Calculated properties

Compound, Space group, Case, Theory, Remark, Result
DyPdSb, F-43m, -, r2SCAN, -, formation energy -1.26 eV/atom
MgBeSe2, Pna21, -, r²SCAN+rVV10, -, formation energy -1.16 eV/atom
2H-aluminium phosphide, -, -, DD-RSH-CAM, -, calculated excess of the least direct gap over the band gap by DD-RSH-CAM 0.53 eV
tau1-Al3Fe3Si2(10-1), -, -, r2SCAN, "on (10−1), N next to Al, H to Al and Fe", energy of NH3's fragments side by side in r2SCAN -1.48 eV
cadmium diarsenide(100), I4122, against: TiO2, "band alignment (HSE06, as a correction to r²SCAN+rVV10)", -, barrier for electrons from rutile TiO2 by HSE06 at the most stable face 0.34 eV; barrier for holes from rutile TiO2 by HSE06 -2.80 eV; limiting barrier from rutile TiO2 by HSE06 -2.80 eV
Cs2HgO2, I4/mmm, -, HSE06, -, calculated band gap 3.44 eV
Al7As5Se3, Pmc21, -, r²SCAN+rVV10, -, formation energy -0.73 eV/atom
Sc3Mg12Si, P21/m, -, r2SCAN, -, magnetic moment 0.00 μB/atom